Formula; Space group; Case; Functional; Result
CdMgS2(11-20) surface; P3m1, #156; 6.1 Å slab; r²SCAN; EA 3.4 eV
NbTi2Hf2N5(010) surface; Imm2, #44; 8.8 Å slab; GGA-PBEsol; surface energy 1.6 J/m^2